First-principles data

NaBeP(100) (space group No. 129), 13.1 Å slab
functional: rMGGAC
IP: 3.9 eV